Computed values

formula; space group; system; method; remark; result
aqueous complexation of [In(H₂O)₆]³⁺ with the dianion C₄H₄O₆²⁻ yielding [In(C₄H₄O₆)(H₂O)₄]⁺ plus 2 H₂O; -; ligand, in any protonation state: L-tartrate; r2SCAN-D4/SMD//B3LYP-D4 with 12 explicit outer waters; "the same calculation in ωB97M-V/SMD missed its lab check; the method's mean absolute error on like measurements is 1.9 log units"; log10 of the stability constant at 25 °C 4.9
anatase TiO2 with 2 Zr for Ti in 8 formula units; -; one quasi-random cell, stress-free, space group P-1; DD-PBE0 on r2SCAN+rVV10 geometries; not checked against measurements; calculated bandgap energy 3.69 eV
oxygen interstitial (O_i) in a-In-Ga-Zn-O with In:Ga:Zn = 1:1:2; -; charge state -1, bond lengths O–Zn 1.97 and 1.99 Å, O–Ga 2.07 Å; r²SCAN; a learned potential made the glass; atoms-in-molecules (AIM) charge on that oxygen atom -0.86 e
InGaZnO₄ in a low-density amorphous state at 5.53 g/cm³; -; O atom (bonded to 1 Ga and 2 Zn at 1.85 to 1.91 Å), undefected host, quenched structure no. 8; HSE06 on r2SCAN geometries; "such values missed their lab check; a learned potential made the glass; the sign means little, as η is near 1"; nuclear quadrupole coupling constant C_Q of ¹⁷O 5.35 MHz
MgCp2 adsorbed on Ge(100)-(2×1), with one H on each dimer atom; -; molecular adsorbate, areal density 0.78 nm⁻²; r2SCAN+rVV10; -; "deformation energy of the substrate 0.00 eV; adsorbate distortion energy 0.00 eV; adsorbate-surface interaction energy relative to the deformed fragments -0.50 eV; change in nonlocal dispersion energy on adsorption -0.40 eV"
surface reaction Ti(CH₃)Cl₂(ad) → TiCl₂(ad) + CH₃(ad) on Si-terminated TiSi₂(021) (C49 phase, axis order a < c < b); -; -; optB88-vdW//rev-vdW-DF2; "this method puts whole depositions too far uphill; the surface itself rearranges"; reaction energy with each species adsorbed separately -0.63 eV
gaseous Rh(acac)(C2H4); -; name: (acetylacetonato)(ethylene)rhodium; ωB97M-V//ωB97X-D3(BJ); -; "Rh-centred 4d character of the orbital holding the additional electron in the structurally relaxed anion 95 %; RMS orbital radius of the additional electron in the relaxed negative ion 1.2 angstrom"
planar-constrained hexagonal h-AlN with 29.2% of the cations replaced by Sc; -; zero pressure, one Al₃₄Sc₁₄N₄₈ SQS; HSE06 on r2SCAN+rVV10 geometries; this method missed its lab check; calculated bandgap energy (counting any defect levels) 2.82 eV
gas-phase reaction MoOF4 + SiH4 → Mo(O)HF3 + SiH3F; -; -; ωB97M(2)//PBE0-D3(BJ); not checked against measurements; ΔH_298K for the reaction -1.8 kJ mol⁻¹
3C-SiC crystal (F-43m) with 3.0×10²¹ indium atoms per cubic centimeter incorporated on 6.25% of its silicon sites; -; neutral dopants arranged periodically, fixed undoped r2SCAN cell, without spin-orbit interaction; LAK on r2SCAN geometries; not checked against measurements; calculated band gap E_g of the undoped host 2.134 eV
Ta2PdSe6; C2/m; r2SCAN structure, axes b < c < a; LAK + Boltzmann transport with a constant mean free path; "the same calculation in r2SCAN missed its lab check; without dispersion, so weakly bound layers or chains may lie too far apart; the mean Hall coefficient's sign depends on the scattering that is assumed; so anisotropic that a polycrystal's value can lie far from the mean; numerically unsure, as it hardly conducts in one direction"; low-field ordinary Hall constant at 295 K, averaged over field directions (positive if hole-like) -72.3 ×10⁻¹⁰ m³/C
F atom loss from gaseous ReF₅ to form ReF₄; -; -; B2GP-PLYP-D3(BJ)//ωB97X-D3(BJ); not checked against measurements; bond dissociation energy D_0 4.07 eV
amorphous In-Ga-Zn oxide (In:Ga:Zn = 2:1:2); -; "O atom (bonded to 2 In, 1 Ga and 1 Zn; 3.98 Å from the defect) at interstitial H (charge -1; as H on metal; nearest metals In at 1.9 Å, In at 2.0 Å, Zn at 3.1 Å, Zn at 3.2 Å and In at 3.3 Å)"; r²SCAN; "such values missed their lab check; a learned potential made the glass; the structure isn't a minimum in HSE06; usually not the lowest form at this charge"; "nuclear quadrupole coupling constant C_Q of ¹⁷O -1.46 MHz; asymmetry η_Q of the quadrupole coupling tensor 0.74"
h-BN; P63/mmc; interstitial Pd; DD-RSH-CAM; "a lower state may be missing; this method missed its lab check on levels"; "zero-phonon transition energy for electron capture by the q = +1 defect 4.32 eV; reorganization energy for electron capture by the q = +1 defect 0.57 eV; ⟨ħω⟩ (e⁻ capture, initial q = +1) 103 meV; classical CC-diagram barrier to nonradiative electron trapping by a defect of charge +1 6.17 eV; PL band maximum ħω_max for radiative capture of a CBM electron in charge state +1 3.75 eV; free-to-bound emission linewidth at 300 K (electron capture in charge state +1) 0.58 eV"
AlCl₃ on an otherwise clean Rh(111) surface; -; molecular adsorbate, areal density 1.01 nm⁻²; rev-vdW-DF2; "the same calculation in r2SCAN+rVV10 missed its lab check; counts from the monomer, though the vapour can be largely dimers; at best metastable, as a reacted form is lower in r2SCAN+rVV10"; E_ads (negative for stable adsorption) -2.15 eV
the gas-phase reaction C6H5NH2 + cyclo[OSiH2OSiH2OSiH2OSiH2] → C6H5NHSiH2OSiH2OSiH2OSiH2OH; -; "second reactant: a molecular model of a siloxane ring of four Si; surface modeled: silica"; PW6B95-D3(BJ)//ωB97X-D3(BJ); not checked against measurements; ΔH‡(298 K) relative to separated reactants on the singlet surface 122.0 kJ mol⁻¹